Calculated properties

Q: What does r²SCAN+rVV10 give for Al substituting for Cu at the coincidence interface of Al-terminated θ-CuAl2(001) with two sheets of graphene (most stable site, one antisite atom per 1.08 nm², matched at 3:20 surface cells, rotated by 15°, graphene strained by 3.5% and -0.4%) (remark: an idealized interface, with no sites tried inside the graphene)?
A: The minimum Al-Cu distance from the antisite atom is 2.57 angstrom, the distance from the Al antisite atom to the nearest other Al atom is 2.63 angstrom and the Voronoi volume at the Al antisite site is 17.2 Å3.

Task: estimate the DFT (r2SCAN) result for Al substituting for Cu at the metastable form of the coincidence interface of Al-terminated θ-CuAl2(001) with Ta-terminated WC-type TaN(0001) (ground-state site, one antisite per 1.08 nm² of interface, 3:15 surface-cell match, rotation angle 15°, TaN under 0.1% and -3.7% in-plane strain) (remark: an idealized interface, with no sites tried inside the TaN; the clean interface may be only metastable).
Answer: minimum Al-Cu distance from the antisite atom 2.34 angstrom, distance from the Al antisite atom to the nearest other Al atom 2.70 angstrom, minimum Al-Ta distance from the antisite atom 2.70 angstrom and Voronoi volume at the Al antisite site 16.0 Å3